Simulation summary

crystal; symmetry; experimental value; theory; incompressibility [GPa]
Ba2TlBi2; Immm; -; r2SCAN; 29
LiAl4O5(OH)3; Pm; -; r2SCAN; 158
CuMn3N4; I4/mmm; -; r2SCAN; 222
cadmium silicon diarsenide (CdSiAs2); P-4m2; -; r2SCAN+rVV10; 69
Ba2BiMgO6; Fm-3m; -; r2SCAN; 110
CoMnCr4O8; F-43m; -; r2SCAN+U; 192
BaAgTeF; P4/nmm; -; r2SCAN; 46
delafossite LaCuO2; -; bulk modulus 154 GPa (delafossite, rhombohedral, powder, high-pressure XRD); r2SCAN; 108
B2 ScPt; Pm-3m; -; PBEsol; 152
La3NiSe4; I-42d; -; r2SCAN; 69
TlV3O8; P21/m; -; r2SCAN+U; 32
Cs4Hg3Zn3Ge2Se12; C2/c; -; r2SCAN; 26
Tc3N; P6_3/mmc; -; r2SCAN; 352
LN (LiNbO3); Pca2_1; LiNbO3 (R3c): bulk modulus 112 GPa; r2SCAN; 109
HgGa2Te2; P-6m2; -; r2SCAN; 17
LiInS2; I41/amd; -; r2SCAN; 53
MgTiAs2O8; Cmm2; -; r2SCAN; 211
tetragonal PbTiO3; P4mm; bulk modulus 81.56 GPa; r2SCAN+U; 71
LiCr(TeO3)2; P21; -; r2SCAN+U; 54
SnGeO3; R-3; -; r2SCAN; 36
YSc2O4; Cmcm; -; PBEsol; 184
NaNbTe2; P6_3/mmc; -; r2SCAN+rVV10; 52
CoSc2RhTe2; P-4m2; -; r2SCAN; 120
CaPd3Se4; Pm-3n; -; r2SCAN; 88
ZnMnO3; R-3; -; r2SCAN+U; 192
K2PtS2; Immm; -; r2SCAN+rVV10; 43
Hg6Cd; R-3; -; LDA; 47
γ-Bi2MoO6; -; -; r2SCAN+U; 46
Ga4OSe5; P1; -; r2SCAN; 33
BaPr2Te2F4; I4/mmm; -; r2SCAN; 72
SrIr2O4; Pnma; -; r2SCAN; 202
MgSi10N14; P2_1/m; -; r2SCAN; 167